DFT results

ordered CoSe0.75S1.25 (R3, no. 146) by r2SCAN → electronic density of states near the Fermi level (within about 0.4 eV) 0.752 states/eV per atom
BaRh3Ge2 (Imma), Ga substituting for Ge, 1 in 12 by HSE06 → electronic density of states near the Fermi level (within about 0.4 eV) 0.322 states/eV per atom
rutile IrO2 by HSEsol → electronic density of states near the Fermi level (within about 0.4 eV) 0.355 states/eV per atom
CrAu12In3 (P4/mmm, no. 123), neutral vacancy on the Au sublattice (site 4 of 5), 32-atom cell by PBEsol → electronic density of states near the Fermi level (within about 0.4 eV) 0.389 states/eV per atom, DOS spin polarization near EF 3.04 %, total magnetization of the cell 8.489 μB, largest atomic spin magnetic moment 3.765 μB